First-principles data

Formula, Case, Theory, Remark, Result
gaseous WOF4(OMe2), name: (dimethyl ether)tetrafluorooxotungsten, ωB97X-D3(BJ), -, Hirshfeld charge on the W atom 0.89 e; Hirshfeld charge on the lone O on the central W -0.28 e; Hirshfeld charge on each F atom -0.20 e; Hirshfeld charge on the dimethyl ether ligand 0.21 e
gaseous SiF, name: fluorosilylidyne radical, ωB97M-V//ωB97X-D3(BJ), -, Si 3p share of the orbital emptied by vertical ionization 91 %; F 2p share of the orbital emptied by vertical ionization 6 %; root-mean-square radius of the orbital emptied by vertical ionization 1.6 Å
amorphous InGaZnO4 surface bearing 6.9 OH groups per nm², "MoO2Cl2 adsorbed, simulation cell cross-section 1.16 nm²", transition-state theory on HSE06-D3(BJ)//r2SCAN+rVV10, not checked against measurements; one patch of a glass that a learned potential made; the adsorbed molecule has a nearly broken bond; the slab has a lower form, Arrhenius activation energy of molecular desorption (250 °C) 1.96 eV; log10 of the rate constant of molecular desorption in s⁻¹ (150 °C) -4.1; log10 of the rate constant of molecular desorption in s⁻¹ (250 °C) 0.4; log10 of the rate constant of molecular desorption in s⁻¹ (350 °C) 3.4; log10 of the rate constant of molecular desorption in s⁻¹ (450 °C) 5.6
isolated system of one neutral tellurium atom and one neutral tantalum atom, "lowest-energy state found, ratio of the interatomic potential to the unscreened nuclear repulsion", scalar-relativistic r2SCAN, "not checked against measurements; lacks spin-orbit coupling, which matters here", screening function (1.1 Å apart) 0.00386; screening function (1.2 Å apart) 0.00278; screening function (1.3 Å apart) 0.00199; screening function (1.4 Å apart) 0.00143; screening function (1.5 Å apart) 0.000998; screening function (1.6 Å apart) 0.000673
the gas-phase dissociative ionization e⁻ + Si(SiH3)F2 → SiF2 + SiH3⁺ + 2 e⁻, -, PBE0-D3(BJ)//ωB97X-D3(BJ), not checked against measurements, thermochemical threshold energy at 0 K 9.59 eV
β-Si3N4(0001) terminated with 6.0 NH2 and 6.0 NH groups per nm², "reaction N-Hf(C5H5)(NMe2)2* + N2H4 → N-Hf(C5H5)(NMe2)(NHNH2)* + HNMe2 (co-reactant's ligand exchange; following N-H* + HfCp(NMe2)3 → N-Hf(C5H5)(NMe2)2* + HNMe2; the grafted Hf is bonded to one NH of the surface), periodic surface cell, 1.50 nm²", r2SCAN+rVV10, not checked against measurements, "adsorption energy before reaction (negative if bound) -0.53 eV; reaction energy (from the separated reactants to the separated products) -0.06 eV; reaction energy (from the separated reactants to the separated products, at the best site found) -0.42 eV; reaction energy (from the separated reactants to the adsorbed products, before desorption) -0.08 eV; desorption energy of the gaseous product 0.02 eV"
oxidative addition RhCl(CO)(g) + CH4(g) → RhH(CH3)Cl(CO)(g), -, PBE0-D3(BJ)//ωB97X-D3(BJ), the same calculation in ωB97M-V missed its lab check on transition metals' reaction enthalpies, reaction enthalpy at 298 K -51.9 kJ/mol
amorphous In-Ga-Zn oxide (In:Ga:Zn = 3:1:2), "O atom (neighbours In at 2.06 Å (which has 5 O), In at 2.08 Å (6 O), In at 2.10 Å (6 O)), defect-free, quenched sample 4, rearranged to a lower form, 1 eV broadening, energy scale calibrated to ZnO's measured peak", r2SCAN with half a core hole, not checked against measurements; a learned potential made the glass, peak cross-section of the O K-edge absorption (1st of 3 peaks) 0.90 Mb; peak cross-section of the O K-edge absorption (2nd of 3 peaks) 1.08 Mb; peak cross-section of the O K-edge absorption (3rd of 3 peaks) 0.85 Mb